Simulation summary

rev-vdW-DF2//r2SCAN+rVV10 predicts that the etch step (*O)(*Si)(*SiH)SiF + HF(g) + H2O(g) → (*Si)(*SiH)SiF2···*OH + H2O(g) (HF adding across the Si-O back bond, with H2O as the proton's relay; O inserted in one of its back bonds) on silicon (100) surface in the 2×1 reconstruction with one hydrogen atom at each end of every dimer (A_cell = 1.18 nm²) (remark: not checked against measurements) has a ΔE_ads of the co-adsorbed reactant pair (negative if favorable) of -0.86 eV, a ΔE (separated reactants → separated products) of 0.34 eV, a reaction energy E_rxn (separated reactants to separated products, best of the sites sampled) of 0.13 eV and a ΔE (separated reactants → adsorbed products) of -0.39 eV.
r2SCAN+rVV10 gives the etch step (*O)3Si(SH) + HF(g) + H2O(g) → (*O)3SiF + H2O(g) + H2S(g) (HF replacing SH, with H2O as the proton's relay) on SiO2(101) surface in the α-cristobalite phase with a silanol number of 4.9 OH/nm² (single silanols) (A_cell = 1.63 nm²) (remark: not checked against measurements) a ΔE_ads of the co-adsorbed reactant pair (negative if favorable) of -1.28 eV, a ΔE (separated reactants → separated products) of -0.76 eV, a reaction energy E_rxn (separated reactants to separated products, best of the sites sampled) of -0.84 eV, a ΔE (separated reactants → adsorbed products) of -1.73 eV and a combined desorption energy of the two volatile products of 0.98 eV.